First-principles data

crystal; symmetry; case; functional; remark; result
Ru-Al compound RuAl; Pm3̄m, #221; kink in the [11̄1]-directed step bounding the (110) terrace, unreconstructed, from the vicinal (6 5 -2) surface with kinks 8.6 Å apart and terraces 8.0 Å wide, the sort of kink that has 0.5 fewer Al atoms than the crystal and its terraces would have; PBEsol; "not checked against measurements; not converged with the slab's thickness or the k-mesh; negative in at least one functional, perhaps from numerical error or the kinks' interaction; may include a rearrangement that the flat terrace's cell can't make; depends on the convention for the step's length, here its perpendicular projection"; E_kink at chemical potentials midway between the pure-element limits 958 meV
4H-SiC(0001), with one H on each top Si atom; -; etch step (*C)3Si• + HCl(g) → (*C)3SiCl + H(g) (the dangling bond taking Cl from HCl), 0.98 nm² cell; RPBE//r²SCAN+rVV10; "r2SCAN+rVV10 missed its lab check on barriers; on the hexagonally stacked one of this polytype's two terraces; semilocal DFT tends to lower or remove radicals' barriers"; "activation energy from the adsorbed state 0.61 eV; transition state energy ETS referenced to the free reactants 0.64 eV; transition-state energy relative to the adsorbed products 0.41 eV; maximum energy increase from any state to any later state along the reaction path, counting desorption 0.64 eV"
monoclinic HfO₂; -; defect pair of F incorporated on the O sublattice and Mg incorporated on the Hf sublattice (F_O–Mg_Hf), charge 0, spin 1/2, on the O site with 3 Hf at a mean 2.08 Å, about C1 symmetry, nucleus: F with 1 Mg at 2.07 Å and 2 Hf at 2.14 to 2.23 Å, part of the defect, 2.72 Å from the atom with the most spin; HSE06; "this charge is never the stable one; in a test radical the isotropic part was over 25% off the all-electron value"; "¹⁹F principal hyperfine coupling constant (smallest in magnitude) -1.94 MHz; principal value of A(¹⁹F) with the second-largest magnitude -2.38 MHz; principal value of A(¹⁹F) with the largest magnitude 17.9 MHz; AFC^core(¹⁹F) -2.55 MHz"
gaseous Al(OH)3; -; name: trihydroxoaluminium; binary-encounter-Bethe (BEB) theory on G0W0 levels//ωB97X-D3(BJ); not checked against measurements; "total EI cross section (15 eV) 0.731 Å²; total EI cross section (20 eV) 2.41 Å²; total EI cross section (30 eV) 5.03 Å²; total EI cross section (50 eV) 7.54 Å²; total EI cross section (70 eV) 8.34 Å²; total EI cross section (100 eV) 8.44 Å²"
W(Cl) Σ3 (111)/[11̄0] symmetric tilt grain boundary, bcc W host with Cl at the boundary; -; most stable interstitial site, one solute atom per 0.70 nm²; r²SCAN; this method missed its lab check; impurity segregation energy with respect to the substitutional position in bulk W (negative = attractive) -2.49 eV
elementary step HCOOH* → CHOH* + O* on F-covered Rh(111) with 9.9 preadsorbed F atoms per nm²; -; 1.01 nm² cell; r²SCAN+rVV10//rev-vdW-DF2; "the same calculation in rev-vdW-DF2 missed its lab check on clean surfaces' barriers; the barrier may be too high, as the path starts above the reactants' lowest state; only an estimate, as no saddle converged; the slab's lower magnetic state isn't used; the clean surface's value is doubtful"; ΔΔE_TS (covered − clean, each vs. gas phase) 0.82 eV
amorphous phase of Sc₂O₃; -; one Kr atom, at one cell's lowest site, centred 1.01 Å from the nearest atom of the undisturbed glass, closest contact Kr to Sc 2.71 Å; r²SCAN+rVV10; "not checked against measurements; a learned potential made the glass; bonds of the glass change"; "incorporation energy relative to the isolated gas species (negative if bound) 2.96 eV; ZPE term in the dissolution energy 0.03 eV"
bixbyite In₂O₃; -; As incorporated on the O sublattice (As_O), charge +3, As relaxed off the site, like an interstitial beside a vacancy, no free-carrier scattering, 1e20 defects/cm³; r²SCAN + T-matrix and Boltzmann transport; "this method missed its lab check on dopants that give free carriers; the defect's scattering is probably a little low"; "drop in κ_lat at T = 300 K 44 %; increase in inverse thermal conductivity at 300 K 58 m K/kW"
GaN(101̄0) with F singly capping each top Ga and H singly capping each top N, after replacing 2.0 N per nm² with 3 F each; -; 0.99 nm² cell; r²SCAN+rVV10; a rebuilt layer, which a real surface needn't reach; surface-modification-induced change in vacuum level relative to the electrostatic potential at the slab center 0.82 eV
hydroxylated m-ZrO₂(1̄11), 4.5 bridging OH groups per nm²; -; ordered monolayer of the aminosilane C8H21NSi (O-H* + R-SiMe2(NMe2) → O-SiMe2R* + HNMe2, R = butyl), 2.25 molecules per nm², 1 per cell; BEEF-vdW on rev-vdW-DF2 geometries; "this kind of calculation missed its lab check; such changes were mostly too negative; includes a rearrangement of the surface"; work function change upon coating (vacuum level shift, no band bending) 0.15 eV
NbAs (niobium arsenide); I4₁md, #109; unsupported (100) film with a thickness of 0.69 nm, made, 4 atomic layers, with 2.4 F atoms/nm² adsorbed in an ordered layer on the top face; PBEsol on rescaled r²SCAN geometries; not checked against measurements; E_ads per F atom (vs. ½ F₂, negative = exothermic, ZPE excluded) -4.94 eV
MgZn₇Se₈ (magnesium zinc selenide); F4̄3m, #216; Sb incorporated on the Zn sublattice (Sb_Zn), an ordered alloy, on the 4b site with 4 Se neighbours at a mean 2.47 Å; r²SCAN; -; "Bader charge on Sb for defect charge state q = +2 1.08 e; Bader charge on Sb for defect charge state q = +1 1.01 e; Bader charge on Sb for defect charge state q = 0 0.70 e; Bader charge on Sb for defect charge state q = -1 0.50 e"
α-cristobalite SiO₂(101) surface with 4.9 single silanol groups per nm²; -; "band of the bend of OH bonded to Si (mixed with the Si-O stretch of OH bonded to Si; motion of the slab's own bonds; 3 modes per cell) at the reacting site before the step O-H* + Si(nPr)(OMe)3 → O-Si(nPr)(OMe)2* + MeOH, 1.6 nm² cell"; PBEsol; "not checked against measurements; rough, from few k-points"; infrared intensity per cell, sum of the two in-plane polarizations 300 km/mol
adsorbate-free Ir(111) surface; -; ordered monolayer of the amine C8H19N (R-NH2 → RNH2*, R = octyl), 3.93 molecules per nm², 1 per cell; optB88-vdW on rev-vdW-DF2 geometries; "not checked against measurements; noisy by about 0.05 eV"; substrate work function before coating 5.77 eV
H-terminated Ge(111) (one H per top Ge atom) with 4.8 H per nm² replaced by F; -; 1.25 nm² cell; r²SCAN+rVV10; this method missed its lab check on level shifts; "E_HOMO of the slab's top half (vs. vacuum level) -6.32 eV; E_CBM − E_vac for the slab's top half -5.59 eV"
C; Fd3̄m, #227; substitutional S atom (S_C), net spin 1 μB at charge +1 and 0 μB at charge 0; r²SCAN; such energies were too low in their lab check; "vertical emission energy for radiative electron capture at charge state +1 0.71 eV; vertical optical transition energy for electron ionization at q = 0 1.61 eV; Eem for hole capture at q = 0 (vertical, if radiative) 2.75 eV; vertical optical ionization energy, hole to the valence band, initial charge state +1 3.65 eV"
paraguanajuatite (Bi₂Se₃); -; P interstitial defect (Pᵢ); HSE06; "a lower state may be missing; spin-orbit coupling matters here, and is left out; a charge may not be stable; an unsure finite-size correction; this method missed its lab check"; "transition level ε(3+/5+) measured from the VBM 0.28 eV; transition level ε(3+/5+) measured down from the CBM 0.56 eV"
tetragonal TiBaO₃; -; Ag incorporated on the Ti sublattice (Ag_Ti); HSE06; "the perfect host is probably unstable at 0 K; less sure for a partly filled d or f shell; the host's gap is unsure"; "transition level ε(2−/−) measured from the VBM 0.97 eV; transition level ε(2−/−) measured down from the CBM 2.37 eV; transition level ε(3−/2−) measured from the VBM 1.58 eV; transition level ε(3−/2−) measured down from the CBM 1.76 eV"
adsorbate-free Pt(111) surface; -; ordered monolayer of the carboxylic acid C13H10O2 (R-COOH → RCOO* + ½ H2, R = biphenyl-4-yl); optB88-vdW on rev-vdW-DF2 geometries; "not checked against measurements; a small difference, which magnifies errors"; "energy change per molecule added on taking the packing density from 3.75 to 4.28 per nm² (negative if energy is released) -1.8 eV; energy change per molecule added on taking the packing density from 4.28 to 5.00 per nm² (negative if energy is released) -1.5 eV"
a shorted capacitor of wurtzite AlN (0001) between Ti-ended TiN(111) electrodes; -; 8 cation planes thick, rock-salt TiN strained to fit the film, abrupt single-domain model, with 1/3 N added for each outermost cation at its top interface, polarized away from the top interface; HSE06 band edges on the r²SCAN+rVV10 line-up; this method missed its lab check; "electron barrier Φe at the interface with negative bound polarization charge 3.07 eV; electron Schottky barrier height with polarization pointing toward the interface 2.60 eV; φBp at the interface where P points from the electrode into the film 2.59 eV; depth of the valence-band maximum below the electrode Fermi level (P toward the interface) 3.06 eV"
N3≡Ga• + NH₂ near the polar-face SiO₂/GaN interface; -; 0.6 Å into the GaN from interface 1, the Ga face, (0001), of GaN against SiO2; HISS; "one site in one model; the site was built around H, so may be tight; a lower structure may be missing; the passivant also bonds to other atoms; its depth differs with its charge; not checked against measurements"; "EB vs. free NH₂ radical, positive if bound, constant charge +1 1.11 eV; EB vs. free NH₂ radical, positive if bound, constant charge 0 3.87 eV; Eb (positive = bound) vs. free NH₂ radical, EF = E_VBM of GaN 2.57 eV; ΔEb (positive if bound) vs. free •NH₂, EF = (E_VBM + E_CBM)/2 of GaN 2.48 eV; E_bind (> 0 for bound) with respect to free NH₂•, EF at CBM(GaN) 3.87 eV"
solid Ga(C9H15N2)2(Me) (C9H15N2 has SMILES CC(C)(C)NCc1ccc[n-]1); -; molecular crystal, space group P21/c, 8 formula units per primitive cell, hypothetical packing copied from the Al analogue; r²SCAN-D4//rev-vdW-DF2; the same calculation in rev-vdW-DF2 missed its lab check on differences between like compounds; "vibrationless sublimation energy Δ_subE at 0 K 126.9 kJ mol⁻¹; subl. enthalpy (298 K, ΔE_static − 2RT approximation) 122.0 kJ mol⁻¹; ΔE_disp (D4 part of the static sublimation energy) 82.2 kJ mol⁻¹"
subsurface interstitial Si in stepped Mo(321); -; 1.8 Si atoms/nm², most stable site 2.15 to 4.3 Å deep; BEEF-vdW on rescaled rev-vdW-DF2 geometries; "the same calculation in rev-vdW-DF2 missed its lab check on pure metals; metastable, as a structure with a displaced host atom lies over 1 eV lower"; "absorption energy (Si taken from solid Si, negative if exothermic) 5.04 eV; ΔE relative to on-surface Si 6.53 eV"
intermediate in the gas-phase exchange of ligands between Nb(CH₃O)₅ and AlCl₃ to give Nb(CH₃O)₄Cl and Al(CH₃O)Cl₂; -; singlet, with both the old and the new bonds; ωB97X-D3(BJ); -; "S_rel (298 K, 1 bar, separated reactants as zero) -195.1 J/(mol K); net Hirshfeld charge on the first reactant moiety 0.21 e"